First-principles data

crystal, symmetry, case, theory, remark, result, measured
orthorhombic SiSe2, Ibam, -0.75% biaxial strain in the (001) plane, r²SCAN+rVV10, -, "hole mass (harmonic mean over directions) 1.229 m_e; energy relative to the unstrained cell 0.433 meV/atom; mean in-plane stress, positive in tension -0.210 GPa", -
gamma-copper monoiodide, No. 216, -, AM05, -, computed smallest direct gap 1.168 eV, band gap 2.95 eV (298 K)
titanium monosilicide, No. 65, "under biaxial strain of +1% in the (010) plane, other dimensions fixed", MACE-MPA-0 (machine-learned potential), -, lowest optical phonon at the zone centre (negative if imaginary) 141.4 cm⁻¹, -
IrIn, No. 221, "under biaxial strain of +3% in the (001) plane, other dimensions fixed", PET-OMat-S (machine-learned potential), without LO-TO splitting, highest zone-center phonon frequency 129 cm⁻¹, -